{"formula": "NbP", "sg": "P63/mmc", "case": "started as wurtzite", "xc": "WC", "average DOS within approximately ±0.2 eV of the Fermi level [states/eV per atom]": 0.497, "mean carrier speed at the Fermi energy [10⁵ m/s]": 4.330}
{"formula": "WTe₂", "case": "atomically thin sheet, biaxial strain ε∥ = -0.8%", "xc": "DFT-PBE", "average DOS within approximately ±0.2 eV of the Fermi level [states/eV per atom]": 0.174}
{"formula": "TaNbSe₅", "sg": "Pm, monoclinic", "case": "fixed TaNbS₅ cell", "xc": "DFT-PBE", "average DOS within approximately ±0.2 eV of the Fermi level [states/eV per atom]": 0.476}
{"formula": "Cd₃CTe", "sg": "Pmmm, orthorhombic", "case": "at a pressure of 4 GPa", "xc": "PBEsol+SOC", "average DOS within approximately ±0.2 eV of the Fermi level [states/eV per atom]": 0.231}
{"formula": "CoCuAl", "sg": "P3m1, trigonal", "xc": "PBE+D2", "average DOS within approximately ±0.2 eV of the Fermi level [states/eV per atom]": 0.878, "mean carrier speed at the Fermi energy [10⁵ m/s]": 2.512, "electron spin polarization in an energy window around EF [%]": -53.95, "maximum site-projected spin moment [μB]": 1.290}
{"formula": "LaZr₃Si₄", "sg": "Pm, monoclinic", "xc": "DFT-PBEsol", "average DOS within approximately ±0.2 eV of the Fermi level [states/eV per atom]": 0.450}
{"formula": "RuCo₅Ni", "sg": "Cm, monoclinic", "case": "uniaxially strained by +2.4% along [010]", "xc": "vdW-DF-cx", "average DOS within approximately ±0.2 eV of the Fermi level [states/eV per atom]": 1.503, "electron spin polarization in an energy window around EF [%]": -35.58, "maximum site-projected spin moment [μB]": 1.685}
{"formula": "SnSiGe2", "sg": "R3m", "case": "+2% biaxial strain in the (0001) plane", "xc": "DFT-PBE", "average DOS within approximately ±0.2 eV of the Fermi level [states/eV per atom]": 0.061, "strain energy per atom [meV/atom]": 7.805, "average of the two in-plane principal stresses (tension taken as positive) [GPa]": 2.432}
{"formula": "BaPbP", "sg": "P6̄m2, hexagonal", "case": "fixed SrPbP cell", "xc": "AM05", "average DOS within approximately ±0.2 eV of the Fermi level [states/eV per atom]": 0.402, "mean carrier speed at the Fermi energy [10⁵ m/s]": 5.969}
{"formula": "SnSbF", "sg": "P6̄m2, hexagonal", "xc": "DFT-r2SCAN", "average DOS within approximately ±0.2 eV of the Fermi level [states/eV per atom]": 0.428, "mean carrier speed at the Fermi energy [10⁵ m/s]": 7.663}
{"formula": "NiCoSi4", "sg": "R-3m", "case": "on the lattice of RuCoSi4", "xc": "DFT-PBE", "average DOS within approximately ±0.2 eV of the Fermi level [states/eV per atom]": 0.248}
{"formula": "NiVS₄", "sg": "P6̄m2, hexagonal", "xc": "DFT-PBEsol", "average DOS within approximately ±0.2 eV of the Fermi level [states/eV per atom]": 0.613, "electron spin polarization in an energy window around EF [%]": -24.29, "maximum site-projected spin moment [μB]": 0.260}
{"formula": "Au₂Ge₂S₅", "sg": "P3̄m1, trigonal", "xc": "LDA (VWN)", "remark": "doubtful", "average DOS within approximately ±0.2 eV of the Fermi level [states/eV per atom]": 0.525}
{"formula": "MgAu₂Al", "sg": "P6₃/mmc, hexagonal", "case": "uniaxially strained by -2% along [0001]", "xc": "DFT-PBE", "remark": "doubtful: the k-mesh, or the interpolation on it, may be too coarse", "average DOS within approximately ±0.2 eV of the Fermi level [states/eV per atom]": 0.220}
{"formula": "ScSb", "sg": "Fm3̄m, cubic", "case": "fixed ScAs cell", "xc": "DFT (LDA)", "average DOS within approximately ±0.2 eV of the Fermi level [states/eV per atom]": 0.176, "mean carrier speed at the Fermi energy [10⁵ m/s]": 7.967}
{"formula": "Pd2Ge", "sg": "P63/mmc", "case": "at 6 GPa", "xc": "DFT (LDA)", "average DOS within approximately ±0.2 eV of the Fermi level [states/eV per atom]": 0.500}
{"formula": "MoGeSi", "sg": "P4/mmm, tetragonal", "case": "under biaxial strain of +1.5% in the (001) plane", "xc": "DFT-PBE", "average DOS within approximately ±0.2 eV of the Fermi level [states/eV per atom]": 0.147, "strain energy per atom [meV/atom]": 7.816, "average of the two in-plane principal stresses (tension taken as positive) [GPa]": 5.814}
{"formula": "CaIn₂", "sg": "P6₃/mmc, hexagonal", "case": "under biaxial strain of +1.2% in the (0001) plane", "xc": "DFT (LDA)", "average DOS within approximately ±0.2 eV of the Fermi level [states/eV per atom]": 0.188, "strain energy per atom [meV/atom]": 3.020, "average of the two in-plane principal stresses (tension taken as positive) [GPa]": 1.496}
{"formula": "ScTaGe₄", "sg": "F222, orthorhombic", "case": "+1.6% [100] uniaxial strain, lateral dimensions fixed", "xc": "vdW-DF-cx", "average DOS within approximately ±0.2 eV of the Fermi level [states/eV per atom]": 0.354}
{"formula": "TiNbAlC", "sg": "P6̄m2, hexagonal", "xc": "DFT-PBE", "average DOS within approximately ±0.2 eV of the Fermi level [states/eV per atom]": 0.342}
{"formula": "YCu₂Ge₂", "sg": "I4/mmm, tetragonal", "xc": "DFT-PBEsol", "average DOS within approximately ±0.2 eV of the Fermi level [states/eV per atom]": 0.226}
{"formula": "ZrTe", "sg": "F4̄3m, cubic", "xc": "optB86b-vdW", "average DOS within approximately ±0.2 eV of the Fermi level [states/eV per atom]": 1.652, "mean carrier speed at the Fermi energy [10⁵ m/s]": 2.392, "energy relative to the Pnma phase [meV/atom]": 897.1}
{"formula": "TiS2", "sg": "P-3m1", "case": "-1.2% biaxial strain in the (0001) plane", "xc": "PBE+D3(BJ)", "average DOS within approximately ±0.2 eV of the Fermi level [states/eV per atom]": 0.202, "mean carrier speed at the Fermi energy [10⁵ m/s]": 3.654, "strain energy per atom [meV/atom]": 3.150, "average of the two in-plane principal stresses (tension taken as positive) [GPa]": -2.144}
{"formula": "ordered NbS₁.₅Se₀.₅", "sg": "P3m1, trigonal", "case": "under biaxial strain of -1% in the (0001) plane", "xc": "DFT (LDA)", "average DOS within approximately ±0.2 eV of the Fermi level [states/eV per atom]": 0.873}